Calculated properties

PBEsol gives layered hexagonal (held flat) GaN with B on 16.7% of the cation sites (stress-free, one quasi-random Ga40B8N48 cell) (remark: not checked against measurements) a lattice constant a of 3.127 Å and a lattice constant c of 5.163 Å.
r²SCAN+rVV10 predicts that Zn-doped zincblende AlN (6.25% cation substitution) with charge-compensating vacancies on 2.08% of the N sites (relaxed lattice parameters and positions (zero stress), one Al<sub>45</sub>Zn<sub>3</sub>N<sub>47</sub> SQS, no configurational averaging) (remark: not checked against measurements) has a lattice constant a of 4.386 Å.
PBEsol predicts that anatase TiO2 with 2 In for Ti and 2 F for O in 8 formula units (lowest arrangement found, stress-free, space group P-421m, the ideal anatase cell's axes a ≤ b) (remark: not checked against measurements) has an a of 3.805 Å, a b lattice parameter of 3.805 Å, a lattice parameter c of 10.241 Å and a V/Z of 37.07 Å^3.
r²SCAN+rVV10 gives B/Lu co-doped rocksalt AlN with 8.33% B and 8.33% Lu on the cation sites (relaxed lattice parameters and positions (zero stress), one Al<sub>40</sub>B<sub>4</sub>Lu<sub>4</sub>N<sub>48</sub> SQS, no configurational averaging) (remark: not checked against measurements) a lattice constant a of 4.127 Å.